Relaxed structures from a DFT study of Ag on Zn's site next to S on O's site in ZnO (P63mc)

They can include metastable forms and reference structures, such as a clean host or a free molecule. Learned potentials proposed many of the starting structures, and made any amorphous part.

A periodic cell (AgO149SZn149, charge +3), relaxed in r2SCAN:
300
Lattice="16.1778 0 0 -8.0889 14.0103 0 0 0 15.6339" pbc="T T T"
Zn 12.831 1.954 0.006
Zn 1.628 4.687 0.016
Zn -4.682 10.167 0.029
Zn 4.83 10.269 0.03
Zn 3.354 1.875 0.077
Zn -0.234 2.054 0.12
Zn 8.015 9.787 0.203
Zn 6.123 13.322 0.177
S -7.291 13.595 0.362
O -6.558 13.277 1.763
O -0.045 1.932 2.047
O 3.234 1.89 2.015
O 6.465 1.875 1.965
O 9.705 1.876 1.963
O 12.939 1.873 1.976
O -1.636 4.685 1.971
O 1.615 4.679 1.988
O 4.854 4.675 1.965
O 8.084 4.679 1.962
O 11.313 4.678 1.965
O -3.25 7.473 1.969
O -0.004 7.477 1.966
O 3.241 7.478 1.971
O 6.471 7.481 1.967
O 9.694 7.494 1.957
O -4.871 10.271 1.977
O -1.628 10.285 1.953
O 1.62 10.283 1.966
O 4.86 10.283 2
O 8.08 10.259 2.046
O -3.237 13.105 1.951
O 0.005 13.09 1.964
O 3.235 13.085 1.969
O 6.416 13.093 2.06
Zn 4.875 0.948 2.632
Zn 8.089 0.945 2.599
Zn 11.305 0.944 2.614
Zn 6.473 3.742 2.603
Zn 9.697 3.74 2.601
Zn 3.246 3.789 2.638
Zn 12.925 3.755 2.615
Zn 4.846 6.535 2.611
Zn 8.085 6.532 2.609
Zn 11.316 6.537 2.605
Zn -1.621 6.558 2.609
Zn 1.616 6.561 2.609
Zn -3.206 9.324 2.609
Zn -0.002 9.348 2.588
Zn 3.216 9.336 2.611
Zn -4.743 12.101 2.576
Zn 1.606 12.145 2.604
Zn -1.599 12.15 2.583
Zn 14.521 0.985 2.715
Zn 1.604 1.171 2.747
Zn -0.02 3.836 2.669
Zn 6.404 9.295 2.693
Zn 9.738 9.314 2.68
Zn 4.771 12.118 2.69
Zn 7.916 12.064 2.717
O -4.899 12.172 4.517
O 1.603 0.945 4.646
O 4.84 0.943 4.593
O 8.083 0.94 4.57
O 11.323 0.937 4.582
O -0.003 3.75 4.623
O 3.227 3.741 4.601
O 6.464 3.741 4.574
O 9.702 3.741 4.572
O 12.941 3.74 4.584
O -1.623 6.546 4.578
O 1.617 6.543 4.58
O 4.853 6.542 4.58
O 8.085 6.546 4.576
O 11.315 6.548 4.572
O -0.002 9.346 4.561
O 3.236 9.344 4.581
O 6.471 9.349 4.637
O -3.248 9.356 4.571
O 9.696 9.353 4.625
O 1.616 12.146 4.573
O 4.856 12.146 4.64
O -1.636 12.151 4.556
O 8.087 12.154 4.619
O 14.557 0.937 4.657
Zn 6.476 1.877 5.211
Zn 9.697 1.875 5.207
Zn 12.913 1.887 5.244
Zn -1.635 4.69 5.233
Zn 1.62 4.692 5.243
Zn 4.856 4.676 5.223
Zn 8.085 4.67 5.206
Zn 11.315 4.676 5.206
Zn -3.242 7.48 5.203
Zn -0.002 7.482 5.205
Zn 3.233 7.475 5.216
Zn 6.468 7.455 5.236
Zn 9.702 7.46 5.227
Zn -4.848 10.295 5.209
Zn -1.612 10.281 5.191
Zn 1.611 10.277 5.205
Zn -3.243 13.082 5.197
Zn -0.009 13.081 5.193
Zn 3.211 13.089 5.232
Zn -0.02 1.903 5.287
Zn 3.253 1.891 5.26
Zn 4.83 10.268 5.254
Zn 8.084 10.27 5.284
Zn -6.474 13.087 5.273
Zn 6.453 13.087 5.298
O 0.002 1.874 7.246
O 3.232 1.868 7.221
O 6.47 1.869 7.182
O 9.705 1.87 7.179
O 12.934 1.872 7.211
O -1.618 4.669 7.201
O 1.619 4.67 7.212
O 4.85 4.667 7.194
O 8.085 4.669 7.179
O 11.32 4.669 7.177
O -3.237 7.47 7.173
O 0.002 7.473 7.177
O 3.237 7.471 7.188
O 6.469 7.466 7.203
O 9.703 7.466 7.194
O -4.849 10.28 7.176
O -1.613 10.274 7.16
O 1.62 10.275 7.177
O 4.849 10.271 7.218
O -6.48 13.074 7.243
O -3.239 13.078 7.166
O 0.002 13.08 7.165
O 3.231 13.082 7.199
O 8.087 10.287 7.253
O 6.479 13.076 7.267
Zn 4.864 0.935 7.812
Zn 8.089 0.933 7.803
Zn 11.309 0.938 7.825
Zn 14.547 0.958 7.842
Zn 3.238 3.744 7.838
Zn 6.472 3.735 7.814
Zn 9.702 3.736 7.806
Zn 12.934 3.748 7.82
Zn -0.001 3.757 7.847
Zn -1.614 6.546 7.807
Zn 1.616 6.547 7.817
Zn 4.845 6.532 7.824
Zn 8.087 6.526 7.82
Zn 11.33 6.532 7.805
Zn -3.219 9.336 7.789
Zn 0.002 9.341 7.801
Zn 3.22 9.333 7.823
Zn 6.455 9.323 7.829
Zn 9.726 9.326 7.804
Zn -4.831 12.136 7.811
Zn -1.608 12.139 7.783
Zn 1.608 12.14 7.808
Zn 4.827 12.136 7.828
Zn 1.622 0.949 7.854
Zn 8.087 12.142 7.898
O 1.625 0.936 9.846
O 4.855 0.938 9.789
O 8.09 0.93 9.779
O 11.322 0.93 9.801
O 14.56 0.961 9.826
O 0.007 3.732 9.826
O 3.236 3.726 9.816
O 6.47 3.732 9.79
O 9.704 3.733 9.783
O 12.942 3.744 9.794
O -1.604 6.532 9.782
O 1.622 6.533 9.792
O 4.846 6.525 9.801
O 8.085 6.529 9.796
O 11.335 6.53 9.78
O -3.208 9.324 9.763
O 0.012 9.333 9.776
O 3.237 9.333 9.798
O 6.455 9.319 9.811
O 9.727 9.314 9.788
O -4.812 12.119 9.79
O -1.593 12.129 9.756
O 1.622 12.134 9.784
O 4.835 12.13 9.808
O 8.09 12.134 9.928
Zn 0.001 1.882 10.444
Zn 3.264 1.875 10.437
Zn 6.484 1.867 10.409
Zn 9.698 1.869 10.409
Zn 12.915 1.89 10.419
Zn -1.62 4.676 10.414
Zn 1.626 4.679 10.426
Zn 4.859 4.661 10.423
Zn 8.088 4.657 10.414
Zn 11.317 4.665 10.407
Zn 6.462 7.44 10.421
Zn 9.715 7.433 10.4
Zn -3.222 7.46 10.395
Zn 0.007 7.472 10.407
Zn 3.232 7.467 10.419
Zn -4.818 10.237 10.378
Zn 8.095 10.186 10.361
Zn -1.599 10.269 10.397
Zn 1.617 10.269 10.41
Zn 4.838 10.262 10.428
Zn -6.392 13.074 10.358
Zn -3.181 13.078 10.376
Zn 0.009 13.074 10.4
Zn 3.213 13.077 10.424
Zn 6.401 13.113 10.368
O -3.159 13.093 12.346
O 3.232 1.835 12.448
O 6.479 1.867 12.389
O 9.705 1.868 12.388
O 12.927 1.879 12.4
O 4.845 4.645 12.405
O -1.609 4.652 12.395
O 1.628 4.661 12.409
O 8.083 4.658 12.394
O 11.317 4.659 12.386
O -3.223 7.445 12.372
O 9.706 7.429 12.387
O 0.012 7.465 12.385
O 3.239 7.471 12.398
O 6.467 7.452 12.405
O -4.828 10.216 12.355
O 8.106 10.227 12.404
O -1.6 10.269 12.377
O 1.633 10.269 12.389
O 4.87 10.277 12.414
O -6.404 13.025 12.405
O 0.026 13.078 12.376
O 3.247 13.076 12.406
O 6.447 13.105 12.402
O 0.027 1.837 12.461
Zn 8.06 12.133 12.489
Zn 1.637 0.881 12.915
Zn -4.686 12.078 12.949
Zn 4.89 0.922 13.017
Zn 8.095 0.927 13.005
Zn 11.308 0.936 13.012
Zn 14.53 0.97 13.006
Zn 0.01 3.747 13.011
Zn 3.233 3.727 13.031
Zn 6.473 3.726 13.019
Zn 9.703 3.73 13.011
Zn 12.937 3.752 13.009
Zn -1.599 6.53 13
Zn 1.622 6.538 13.019
Zn 4.838 6.516 13.006
Zn 8.082 6.513 13.014
Zn 11.346 6.519 12.997
Zn -3.19 9.304 12.998
Zn 0.016 9.331 13.006
Zn 3.236 9.333 13.02
Zn 6.456 9.307 13.013
Zn 9.755 9.274 12.953
Zn -1.568 12.129 13.015
Zn 1.622 12.132 13.006
Zn 4.837 12.133 13.026
Ag 9.341 11.676 14.778
O -4.595 11.949 14.891
O 4.858 0.914 15
O 8.09 0.931 14.986
O 11.308 0.926 14.999
O 14.489 1.011 14.994
O 3.199 3.671 15.018
O 6.457 3.727 15
O 9.698 3.74 14.993
O 0.002 3.771 14.997
O 12.934 3.777 14.993
O -1.586 6.532 14.977
O 1.626 6.528 14.999
O 4.81 6.491 14.988
O 8.081 6.546 15.003
O 11.334 6.541 14.982
O -3.142 9.25 14.972
O 0.031 9.328 14.984
O 3.251 9.341 15.002
O 6.416 9.278 15.003
O 9.719 9.351 14.983
O -1.56 12.132 14.989
O 1.628 12.127 14.986
O 4.873 12.143 15.02
O 1.565 0.77 15.225
Zn 6.491 1.86 15.624
Zn 9.685 1.876 15.623
Zn 4.831 4.634 15.624
Zn -1.634 4.708 15.632
Zn 8.076 4.656 15.622
Zn 11.3 4.678 15.626
Zn -3.2 7.413 15.63
Zn 6.409 7.366 15.629
Zn 9.727 7.399 15.626
Zn 0.014 7.473 15.622
Zn 3.224 7.475 15.628
Zn -1.574 10.269 15.604
Zn 1.624 10.266 15.623
Zn -3.193 13.051 15.601
Zn 0.025 13.08 15.622
Zn 3.185 13.076 15.631

A periodic cell (AgO149SZn149, net moment 1 μB), relaxed in r2SCAN:
300
Lattice="16.1778 0 0 -8.0889 14.0103 0 0 0 15.6339" pbc="T T T"
Zn 9.706 1.868 0.031
Zn -1.614 4.673 0.005
Zn 1.617 4.671 0
Zn 4.849 4.673 0.005
Zn 0 7.472 0
Zn 3.235 7.472 0
Zn 9.706 7.475 0.003
Zn -4.854 10.274 0.002
Zn 1.617 10.27 0.005
Zn 8.088 10.274 0.002
Zn -6.472 13.076 0.002
Zn -3.238 13.075 0.003
Zn 6.473 13.075 0.003
O 6.436 1.888 1.936
O 12.977 1.888 1.936
O 8.054 4.691 1.936
O 11.358 4.691 1.936
O -0.001 13.036 1.936
O 3.236 13.036 1.936
O 0.006 1.873 1.97
O 3.228 1.873 1.97
O 9.706 1.868 2.05
O -1.613 4.673 1.98
O 1.617 4.672 1.975
O 4.847 4.673 1.98
O -3.229 7.476 1.97
O 0.001 7.472 1.975
O 3.234 7.472 1.975
O 6.463 7.476 1.97
O 9.706 7.47 1.977
O -4.855 10.275 1.976
O -1.618 10.266 1.97
O 1.617 10.268 1.98
O 4.852 10.266 1.97
O 8.09 10.275 1.976
O -6.472 13.075 1.976
O -3.234 13.078 1.977
O 6.469 13.077 1.977
Zn 8.012 0.89 2.529
Zn 11.4 0.89 2.528
Zn 9.706 3.825 2.529
Zn 1.617 0.933 2.6
Zn 4.841 0.936 2.608
Zn 14.571 0.936 2.608
Zn 0.002 3.736 2.604
Zn 3.232 3.736 2.604
Zn 6.467 3.738 2.606
Zn 12.945 3.738 2.606
Zn -1.617 6.541 2.604
Zn 1.617 6.538 2.601
Zn 4.852 6.541 2.604
Zn 8.081 6.547 2.608
Zn 11.331 6.547 2.608
Zn -3.237 9.341 2.6
Zn -0.002 9.338 2.604
Zn 3.237 9.338 2.604
Zn 6.472 9.341 2.6
Zn 9.706 9.339 2.606
Zn -4.853 12.143 2.606
Zn -1.622 12.132 2.608
Zn 1.617 12.138 2.606
Zn 4.857 12.132 2.608
Zn 8.088 12.143 2.606
O 7.8 0.768 4.467
O 11.612 0.768 4.467
O 9.706 4.069 4.467
O 1.617 0.929 4.573
O 4.79 0.928 4.578
O 14.623 0.928 4.578
O 0.004 3.743 4.582
O 3.231 3.743 4.582
O 6.468 3.738 4.588
O 12.944 3.738 4.588
O -1.61 6.538 4.582
O 1.617 6.538 4.577
O 4.844 6.538 4.582
O 8.062 6.596 4.578
O 11.35 6.596 4.578
O -3.241 9.343 4.573
O 0.004 9.333 4.582
O 3.231 9.333 4.582
O 6.475 9.343 4.573
O 9.706 9.347 4.582
O -4.86 12.139 4.582
O -1.655 12.091 4.578
O 1.617 12.139 4.588
O 4.89 12.091 4.578
O 8.094 12.139 4.582
Ag 9.706 1.868 4.717
Zn 0.026 1.879 5.212
Zn 3.208 1.879 5.212
Zn 6.405 1.87 5.219
Zn 13.007 1.87 5.219
Zn -1.612 4.674 5.212
Zn 1.617 4.677 5.21
Zn 4.847 4.674 5.212
Zn 8.054 4.726 5.219
Zn 11.358 4.726 5.219
Zn -3.213 7.49 5.212
Zn 0.006 7.469 5.21
Zn 3.229 7.469 5.21
Zn 6.448 7.49 5.212
Zn 9.706 7.474 5.199
Zn -1.622 10.246 5.212
Zn 4.857 10.246 5.212
Zn -4.853 10.274 5.203
Zn 1.617 10.267 5.212
Zn 8.088 10.274 5.203
Zn -0.032 13.019 5.219
Zn 3.266 13.019 5.219
Zn -6.472 13.077 5.203
Zn -3.238 13.075 5.199
Zn 6.472 13.075 5.199
S 9.706 1.868 7.055
O 0.03 1.881 7.19
O 3.205 1.881 7.19
O 6.374 1.87 7.199
O 13.038 1.87 7.199
O -1.613 4.673 7.19
O 1.617 4.677 7.188
O 4.847 4.673 7.19
O 8.038 4.752 7.199
O 11.374 4.752 7.199
O -3.21 7.492 7.19
O 0.005 7.469 7.188
O 3.229 7.469 7.188
O 6.444 7.492 7.19
O 9.706 7.487 7.188
O -1.622 10.242 7.19
O 4.857 10.242 7.19
O -4.853 10.274 7.185
O 1.617 10.268 7.19
O 8.087 10.274 7.185
O -0.047 12.992 7.199
O 3.281 12.992 7.199
O -6.472 13.078 7.185
O -3.249 13.069 7.188
O 6.483 13.069 7.188
Zn 1.617 0.926 7.827
Zn 4.78 0.918 7.829
Zn 14.632 0.918 7.829
Zn 0.004 3.744 7.816
Zn 3.231 3.744 7.816
Zn 6.467 3.738 7.819
Zn 12.945 3.738 7.819
Zn -1.61 6.538 7.816
Zn 1.617 6.538 7.819
Zn 4.844 6.538 7.816
Zn 8.066 6.61 7.829
Zn 11.346 6.609 7.829
Zn -3.243 9.345 7.827
Zn 0.004 9.333 7.816
Zn 3.231 9.333 7.816
Zn 6.478 9.345 7.827
Zn 9.706 9.353 7.813
Zn -4.865 12.136 7.813
Zn -1.669 12.088 7.829
Zn 1.617 12.138 7.819
Zn 4.903 12.088 7.829
Zn 8.099 12.136 7.813
Zn 7.874 0.81 7.861
Zn 11.538 0.81 7.861
Zn 9.706 3.984 7.861
O 1.617 0.93 9.803
O 4.841 0.93 9.806
O 8.06 0.918 9.816
O 11.352 0.918 9.816
O 14.571 0.93 9.806
O 0.002 3.737 9.795
O 3.232 3.737 9.795
O 6.471 3.736 9.801
O 12.941 3.736 9.801
O 9.706 3.769 9.816
O -1.617 6.54 9.795
O 1.617 6.538 9.797
O 4.851 6.54 9.795
O 8.086 6.55 9.806
O 11.326 6.55 9.806
O -3.24 9.343 9.803
O -0.002 9.338 9.795
O 3.236 9.338 9.795
O 6.474 9.343 9.803
O 9.706 9.345 9.792
O -4.858 12.14 9.792
O -1.628 12.134 9.806
O 1.617 12.143 9.801
O 4.862 12.134 9.806
O 8.093 12.14 9.792
Zn 0.007 1.874 10.429
Zn 3.227 1.874 10.429
Zn 6.449 1.874 10.44
Zn 9.706 1.868 10.378
Zn 12.963 1.874 10.44
Zn -1.613 4.673 10.416
Zn 1.617 4.672 10.424
Zn 4.847 4.673 10.416
Zn 8.072 4.685 10.44
Zn 11.34 4.685 10.44
Zn -3.227 7.477 10.429
Zn 0.001 7.471 10.424
Zn 3.233 7.471 10.424
Zn 6.462 7.477 10.429
Zn 9.706 7.483 10.427
Zn -4.857 10.276 10.427
Zn -1.618 10.265 10.429
Zn 1.617 10.268 10.416
Zn 4.852 10.265 10.429
Zn 8.091 10.276 10.427
Zn -6.472 13.073 10.427
Zn -3.245 13.071 10.427
Zn -0.006 13.055 10.44
Zn 3.24 13.055 10.44
Zn 6.48 13.071 10.427
O 0.002 1.871 12.403
O 3.232 1.871 12.403
O 6.469 1.866 12.412
O 9.706 1.868 12.369
O 12.943 1.866 12.412
O -1.613 4.673 12.392
O 1.617 4.672 12.4
O 4.847 4.673 12.392
O 8.089 4.672 12.412
O 11.323 4.672 12.412
O -3.232 7.473 12.403
O 0.001 7.472 12.4
O 3.234 7.472 12.4
O 6.466 7.473 12.403
O 9.706 7.479 12.4
O -4.855 10.275 12.402
O -1.617 10.27 12.403
O 1.617 10.268 12.392
O 4.851 10.27 12.403
O 8.089 10.275 12.402
O -6.472 13.076 12.402
O -3.242 13.073 12.4
O -0.003 13.076 12.412
O 3.237 13.076 12.412
O 6.476 13.073 12.4
Zn 1.617 0.933 13.03
Zn 4.845 0.929 13.024
Zn 8.097 0.939 13.027
Zn 11.315 0.939 13.027
Zn 14.567 0.929 13.024
Zn 0.001 3.739 13.03
Zn 3.234 3.739 13.03
Zn 6.461 3.742 13.017
Zn 9.706 3.726 13.027
Zn 12.951 3.741 13.017
Zn -1.615 6.538 13.03
Zn 1.617 6.538 13.03
Zn 4.85 6.538 13.03
Zn 8.089 6.547 13.024
Zn 11.323 6.547 13.024
Zn -3.237 9.341 13.03
Zn 0.001 9.338 13.03
Zn 3.233 9.338 13.03
Zn 6.472 9.341 13.03
Zn 9.706 9.344 13.034
Zn -4.857 12.141 13.034
Zn -1.626 12.138 13.024
Zn 1.617 12.132 13.017
Zn 4.861 12.138 13.024
Zn 8.091 12.141 13.034
O 1.617 0.932 15.004
O 4.844 0.928 14.997
O 8.097 0.939 15.014
O 11.316 0.939 15.014
O 14.568 0.928 14.996
O 0 3.738 15.004
O 3.234 3.738 15.004
O 6.459 3.743 14.988
O 9.706 3.727 15.014
O 12.953 3.743 14.988
O -1.617 6.538 15.004
O 1.617 6.538 15.005
O 4.851 6.538 15.004
O 8.089 6.549 14.996
O 11.323 6.549 14.997
O -3.238 9.341 15.004
O 0 9.339 15.004
O 3.234 9.339 15.004
O 6.472 9.341 15.004
O 9.706 9.342 15.008
O -4.856 12.141 15.008
O -1.628 12.138 14.997
O 1.617 12.129 14.988
O 4.863 12.138 14.997
O 8.09 12.141 15.008
Zn 0.002 1.869 15.631
Zn 3.233 1.869 15.631
Zn 6.456 1.875 15.601
Zn 12.956 1.875 15.601
Zn 8.075 4.679 15.601
Zn 11.337 4.679 15.601
Zn -3.234 7.474 15.631
Zn 6.469 7.474 15.631
Zn -1.619 10.272 15.631
Zn 4.853 10.272 15.631
Zn -0.002 13.061 15.601
Zn 3.236 13.061 15.601

A periodic cell (AgO149SZn149, charge -1), relaxed in r2SCAN:
300
Lattice="16.1778 0 0 -8.0889 14.0103 0 0 0 15.6339" pbc="T T T"
Zn 6.469 1.873 0.004
Zn 9.702 1.87 0.011
Zn 12.937 1.861 0.009
Zn -1.623 4.646 0.021
Zn 1.606 4.609 0.038
Zn 8.083 4.668 0.004
Zn 11.317 4.669 0.006
Zn -3.275 7.486 0.028
Zn 3.282 7.512 0.038
Zn 9.699 7.479 0.008
Zn -1.65 10.301 0.028
Zn 1.635 10.29 0.021
Zn -3.246 13.078 0.008
Zn -0.003 13.083 0.006
Zn 3.239 13.084 0.009
Zn 6.474 13.074 0.003
O -0.009 1.847 1.965
O 3.24 1.848 1.973
O 6.472 1.867 1.981
O 9.704 1.869 1.988
O 12.936 1.862 1.985
O 1.615 4.6 2.035
O -1.632 4.656 1.997
O 4.861 4.665 1.971
O 8.09 4.67 1.981
O 11.313 4.669 1.983
O -3.267 7.48 2.001
O -0.061 7.507 2.012
O 3.294 7.509 2.036
O 6.49 7.478 1.973
O 9.702 7.478 1.984
O -4.864 10.28 1.973
O -1.641 10.297 2.001
O 1.623 10.293 1.997
O 4.866 10.292 1.965
O 8.091 10.277 1.971
O -6.473 13.073 1.971
O -3.243 13.077 1.984
O -0.005 13.086 1.983
O 3.237 13.084 1.985
O 6.474 13.074 1.979
Zn 1.611 6.542 2.443
Zn 1.614 0.932 2.596
Zn 4.856 0.932 2.609
Zn 8.086 0.939 2.616
Zn 11.32 0.936 2.618
Zn 14.555 0.929 2.606
Zn -0.018 3.709 2.611
Zn 3.254 3.717 2.605
Zn 6.473 3.735 2.603
Zn 9.701 3.735 2.616
Zn 12.926 3.729 2.609
Zn -1.64 6.535 2.6
Zn 4.879 6.531 2.605
Zn 8.092 6.537 2.609
Zn 11.306 6.533 2.617
Zn -3.25 9.348 2.611
Zn 6.471 9.344 2.596
Zn 9.702 9.345 2.608
Zn -0.009 9.361 2.6
Zn 3.249 9.369 2.611
Zn -4.86 12.143 2.608
Zn 4.855 12.149 2.606
Zn 8.09 12.141 2.604
Zn -1.622 12.16 2.617
Zn 1.616 12.16 2.609
O 1.619 6.537 4.492
O 1.616 0.926 4.573
O 4.857 0.93 4.584
O 8.088 0.937 4.591
O 11.321 0.936 4.592
O 14.555 0.93 4.582
O -0.015 3.716 4.583
O 3.253 3.72 4.579
O 6.481 3.73 4.578
O 9.703 3.734 4.591
O 12.924 3.727 4.582
O -1.636 6.533 4.583
O 4.876 6.53 4.579
O 8.094 6.537 4.584
O 11.312 6.533 4.59
O -3.249 9.347 4.584
O 6.476 9.345 4.573
O 9.705 9.342 4.586
O -0.005 9.358 4.583
O 3.245 9.362 4.583
O -4.856 12.143 4.586
O 4.854 12.148 4.582
O 8.089 12.142 4.582
O -1.62 12.155 4.59
O 1.616 12.162 4.582
Zn 1.619 4.678 5.127
Zn 0.013 7.464 5.136
Zn 3.229 7.467 5.127
Zn 0 1.856 5.211
Zn 3.232 1.859 5.206
Zn 6.468 1.868 5.216
Zn 9.705 1.869 5.221
Zn 12.943 1.865 5.218
Zn -1.628 4.661 5.184
Zn 4.861 4.665 5.198
Zn 8.087 4.672 5.216
Zn 11.319 4.669 5.222
Zn -3.247 7.478 5.197
Zn 6.477 7.48 5.206
Zn 9.703 7.476 5.22
Zn -4.86 10.278 5.223
Zn -1.628 10.281 5.197
Zn 1.621 10.287 5.184
Zn 4.864 10.279 5.211
Zn 8.088 10.276 5.215
Zn -6.473 13.076 5.215
Zn -3.241 13.077 5.22
Zn -0.002 13.081 5.221
Zn 3.238 13.077 5.218
Zn 6.472 13.075 5.215
O 1.619 4.647 7.111
O 0.003 7.47 7.129
O 3.256 7.482 7.111
O 0.001 1.853 7.181
O 3.234 1.851 7.177
O 6.471 1.867 7.191
O 9.705 1.869 7.196
O 12.942 1.865 7.192
O -1.629 4.652 7.154
O 4.863 4.664 7.167
O 8.09 4.67 7.191
O 11.323 4.67 7.195
O -3.253 7.483 7.169
O 6.485 7.481 7.177
O 9.707 7.474 7.194
O -4.856 10.275 7.197
O -1.636 10.283 7.169
O 1.627 10.292 7.154
O 4.866 10.28 7.181
O 8.09 10.275 7.19
O -6.472 13.074 7.19
O -3.238 13.075 7.194
O -0.001 13.078 7.195
O 3.238 13.078 7.192
O 6.472 13.075 7.189
Zn -1.626 6.529 7.732
Zn 1.645 6.522 7.695
Zn 0.003 9.352 7.732
Zn 1.617 0.934 7.825
Zn 4.851 0.935 7.82
Zn 8.087 0.934 7.824
Zn 11.325 0.934 7.82
Zn 14.562 0.933 7.822
Zn 0.002 3.737 7.776
Zn 3.235 3.733 7.774
Zn 6.469 3.737 7.82
Zn 9.705 3.737 7.824
Zn 12.944 3.734 7.821
Zn 4.855 6.54 7.774
Zn 8.087 6.539 7.82
Zn 11.326 6.539 7.822
Zn -3.234 9.339 7.824
Zn 3.236 9.337 7.776
Zn 6.471 9.34 7.825
Zn 9.705 9.341 7.824
Zn -4.855 12.143 7.824
Zn -1.618 12.14 7.822
Zn 1.62 12.141 7.821
Zn 4.855 12.14 7.822
Zn 8.088 12.142 7.821
O -0.022 3.736 9.741
O 3.261 3.721 9.737
O -1.641 6.518 9.699
O 1.671 6.507 9.655
O 4.879 6.523 9.737
O 0.005 9.37 9.699
O 3.224 9.359 9.741
O 1.616 0.937 9.797
O 4.856 0.929 9.792
O 8.089 0.933 9.799
O 11.323 0.935 9.794
O 14.562 0.933 9.794
O 6.48 3.73 9.793
O 9.707 3.736 9.799
O 12.936 3.733 9.793
O 8.094 6.538 9.792
O 11.328 6.538 9.796
O -3.225 9.333 9.801
O 6.468 9.34 9.797
O 9.71 9.344 9.799
O -4.855 12.138 9.799
O -1.616 12.139 9.796
O 1.617 12.149 9.793
O 4.855 12.141 9.794
O 8.091 12.141 9.795
Zn 0.025 7.458 10.19
Zn 0.001 1.891 10.427
Zn 3.235 1.882 10.423
Zn 6.467 1.867 10.422
Zn 9.707 1.867 10.421
Zn 12.946 1.866 10.418
Zn -1.613 4.679 10.413
Zn 1.624 4.672 10.367
Zn 4.847 4.674 10.398
Zn 8.088 4.674 10.422
Zn 11.326 4.671 10.424
Zn -3.211 7.457 10.421
Zn 3.236 7.465 10.367
Zn 6.459 7.465 10.423
Zn 9.709 7.473 10.419
Zn -4.843 10.268 10.429
Zn -1.593 10.26 10.421
Zn 1.612 10.264 10.413
Zn 4.833 10.261 10.427
Zn 8.084 10.272 10.426
Zn -6.472 13.081 10.426
Zn -3.235 13.073 10.419
Zn 0 13.074 10.424
Zn 3.239 13.073 10.418
Zn 6.471 13.076 10.422
O 1.632 4.289 12.245
O 3.572 7.649 12.245
O -0.031 1.815 12.396
O 3.274 1.795 12.393
O 12.926 1.843 12.395
O 6.479 1.865 12.4
O 9.703 1.87 12.4
O -1.678 4.6 12.391
O 4.878 4.656 12.382
O 8.095 4.664 12.4
O 11.307 4.661 12.404
S 0.115 7.406 12.426
O -3.296 7.46 12.399
O 6.553 7.475 12.393
O 9.71 7.48 12.394
O -4.843 10.268 12.406
O -1.638 10.332 12.399
O 4.883 10.327 12.396
O 8.097 10.276 12.401
O 1.648 10.361 12.391
O -6.469 13.068 12.401
O -3.241 13.069 12.394
O -0.001 13.095 12.404
O 3.249 13.103 12.395
O 6.478 13.072 12.396
Zn 1.615 0.943 13.005
Zn 4.879 0.911 13.035
Zn 8.091 0.944 13.035
Zn 11.313 0.94 13.037
Zn 14.543 0.918 13.029
Zn -0.023 3.717 13.007
Zn 3.279 3.672 13.017
Zn 6.481 3.73 13.025
Zn 9.698 3.728 13.035
Zn 12.901 3.692 13.038
Zn 4.931 6.532 13.017
Zn 8.122 6.527 13.035
Zn 11.289 6.525 13.037
Zn -3.214 9.328 13.02
Zn 6.461 9.338 13.004
Zn 9.71 9.343 13.022
Zn 3.24 9.368 13.007
Zn -4.854 12.137 13.022
Zn 8.09 12.141 13.022
Zn -1.624 12.179 13.037
Zn 1.635 12.2 13.038
Zn 4.858 12.165 13.029
Zn -1.769 6.435 13.099
Zn 0.013 9.522 13.099
Ag 2.109 6.254 13.306
O 1.616 0.93 14.994
O 4.863 0.929 15.013
O 8.088 0.94 15.013
O 11.315 0.939 15.014
O 14.546 0.928 15.01
O -0.017 3.723 14.999
O 3.242 3.713 15.008
O 6.469 3.737 15.006
O 9.7 3.733 15.013
O 12.926 3.726 15.017
O 4.876 6.543 15.008
O 8.097 6.532 15.013
O 11.305 6.533 15.014
O -3.242 9.343 15.007
O 6.473 9.344 14.994
O 9.704 9.34 15.004
O 3.239 9.361 14.999
O -4.855 12.144 15.004
O 8.087 12.143 15.004
O -1.624 12.161 15.015
O 1.619 12.161 15.017
O 4.851 12.157 15.01
O -1.681 6.518 15.074
O -0.014 9.404 15.074
O 1.617 6.538 15.537
Zn 3.235 1.849 15.629
Zn -0.005 1.855 15.618
Zn 4.843 4.676 15.624
Zn -0.051 7.501 15.623
Zn 6.487 7.481 15.629
Zn -4.861 10.278 15.627
Zn 4.861 10.285 15.618
Zn 8.086 10.276 15.625
Zn -6.474 13.077 15.625
